{"compound": "SnHf₂Te₃H₆", "space_group": "Cm, monoclinic", "method": "DFT (LDA)", "near-Fermi-level density of states (DOS, window half-width ≈ 0.4 eV) [states/eV per atom]": 0.337}
{"compound": "Zn₂Sc", "space_group": "Cmmm, orthorhombic", "method": "DFT-PBEsol", "near-Fermi-level density of states (DOS, window half-width ≈ 0.4 eV) [states/eV per atom]": 0.687, "direction-averaged ωp [eV]": 5.678, "intraband plasma frequency ωp (E ∥ ab) [eV]": 4.947, "c-axis Drude plasma frequency [eV]": 6.913, "directionally averaged resistivity–mean free path product [10⁻¹⁶ Ω m²]": 8.906, "product of resistivity and electron mean free path in the ab plane [10⁻¹⁶ Ω m²]": 11.28}
{"compound": "cubic FeBaO₃", "space_group": "Pm-3m, cubic", "method": "hybrid DFT (HSE06)", "near-Fermi-level density of states (DOS, window half-width ≈ 0.4 eV) [states/eV per atom]": 0.096, "spin polarisation of the electronic states near the Fermi level [%]": 92.71, "maximum atom-resolved spin moment [μB]": 3.724}
{"compound": "CuVTiTa", "space_group": "Ama2, orthorhombic", "method": "DFT-PBEsol", "near-Fermi-level density of states (DOS, window half-width ≈ 0.4 eV) [states/eV per atom]": 1.059, "highest Gamma-point phonon wavenumber of the calculated cell [cm-1]": 351.2, "mixing energy relative to Ti₂VCu and Ta₂VCu in the P42/mmc structure [meV per atom]": -24.26}